1. HfSiO4 (space group I41/amd), Bi on Si's site, in the growth that favours it most, with chemical potentials relative to the elements of -1.72 eV for Bi and -7.1 eV for Si: r2SCAN with HSE06 band edges (remark: an unsure finite-size correction; not converged with the cell's size; not checked against measurements) charge-state -5 formation energy (EF at the VB maximum) 33.59 eV
2. rhombohedral perovskite LaAlO3, Zr substitutional on La (ZrLa), at the chemical-potential limit giving the lowest formation energy, Δμ(Zr) = -0.87 eV, Δμ(La) = -2 eV (elemental references): r2SCAN with HSE06 band edges (remark: not checked against measurements) charge-state +1 formation energy (EF at the VB maximum) -2.10 eV, charge-state 0 formation energy (EF at the VB maximum) 2.35 eV, charge-state -1 formation energy (EF at the VB maximum) 7.64 eV, formation energy for EF in the middle of the band gap 0.56 eV